First-principles data

Al4Te2SeS [P3m1], -0.8% biaxial strain in the (0001) plane by PBE+D3(BJ) (remark: without LO-TO splitting) -> highest zone-center phonon frequency 459 cm-1
Ir2PtNiSi4 [Amm2, No. 38] by PET-OMat-S (machine-learned potential) (remark: without LO-TO splitting) -> highest zone-center phonon frequency 415 cm-1
C15 SrAl2 by PW91 (remark: without LO-TO splitting) -> highest zone-center phonon frequency 285 cm-1
zirconium nitride [Fm-3m, No. 225], in the unit cell of TiN by DFT (PBE) (remark: without LO-TO splitting) -> highest zone-center phonon frequency 710 cm-1
ZrTiN2 [P-6m2, No. 187], (0001)-plane biaxial strain: +1.5%, cell clamped out of plane by PET-MAD-S 1.6 (machine-learned potential) (remark: without LO-TO splitting) -> highest zone-center phonon frequency 655 cm-1
LiPtGa2 [Fm-3m, No. 225] by SevenNet-l3i5 (machine-learned potential) (remark: without LO-TO splitting) -> highest zone-center phonon frequency 317 cm-1
Sc2MnSiN4 [P-6m2] by PET-OMat-S (machine-learned potential) (remark: without LO-TO splitting) -> highest zone-center phonon frequency 661 cm-1
CuGaI4 [P2/m, No. 10] by MACE-MPA-0+D3(BJ) (machine-learned potential) (remark: without LO-TO splitting) -> highest zone-center phonon frequency 176 cm-1